{"formula": "KRbGa2F6", "sg": "P1", "xc": "PET-MAD-S 1.6 (machine-learned potential)", "incompressibility [GPa]": 24}
{"formula": "Li2ZnSnSTe3", "sg": "Cm", "xc": "PET-OMat-S (machine-learned potential)", "formation energy [eV/atom]": -0.64}
{"formula": "ZnGa2Se2", "sg": "R-3m, No. 166", "xc": "DFT-PBEsol", "formation energy [eV/atom]": -0.20}
{"formula": "K2Te5", "sg": "C2/m, No. 12", "xc": "DFT (r2SCAN)", "incompressibility [GPa]": 17}